Calculated properties

amorphous GaZnO_x (Ga/Zn = 1/5), Zn atom (bonded to 4 O; 3.87 Å from the defect) at an O vacancy holding one H (charge -1; as H on metal; the missing O was bonded to 5 Zn; nearest metals Zn at 2.0 Å, Zn at 2.0 Å, Zn at 2.2 Å, Zn at 2.4 Å and Zn at 2.5 Å) by LAK on r2SCAN geometries (remark: such values missed their lab check; a learned potential made the glass; it may ionize in a larger cell; metals trap two of the electrons, and in HSE06 such forms are almost never as stable as charge +1) → ⁶⁷Zn quadrupole coupling constant (C_Q) -12.0 MHz
amorphous GaZnO_x (Ga/Zn = 1/2), Zn atom (bonded to 4 O at 1.90 to 2.09 Å), defect-free quenched configuration #3 by LAK on r2SCAN geometries (remark: such values missed their lab check; a learned potential made the glass) → ⁶⁷Zn quadrupole coupling constant (C_Q) 18.5 MHz